Simulation summary

- SrLaAg2Sb2 (space group P-3m1): r²SCAN softest optical mode frequency at q = 0 (negative if unstable) 57.87 1/cm
- Ge4S6SeTe (space group R3m): GGA-PBEsol density of electronic states g(E) within roughly 0.4 eV on either side of the Fermi level 0.300 states/eV per atom
- CaCo2O6 (space group P-31m): optB86b-vdW density of electronic states g(E) within roughly 0.2 eV on either side of the Fermi level 0.568 states/eV per atom, DOS spin polarization near EF -93.05 %, largest local magnetic moment (spin contribution) 1.072 Bohr magnetons
- BaSrB2S5 (space group P1): RS-DDH calculated minimum direct energy gap 4.349 eV
- GaAl2P3 (space group I-4m2), -1.2% [001] uniaxial strain: GFN1-xTB (tight binding) average volume per atom 22 Å3/atom
- Li2NaInCl6 (space group R3): CAM-B3LYP calculated band gap 8.1 eV
- ClF (space group P21/c): B1WC calculated band gap 3.7 eV
- GeSi6C7 (space group I-4m2): rev-vdW-DF2 (remark: doubtful: it includes the strain energy of another functional's geometry) ΔHf -0.2 eV/atom